DFT results

crystal & method & ΔE vs. quartz [kJ/mol per T] \\
\hline
cancrinite-type SiO$_2$ at 1.5 bar and 365 K & PBE-D3(BJ) & 10.4 \\
CAN-type AlPO4 at 351 K and 8 bar & PBE-D3(BJ) & 10.4 \\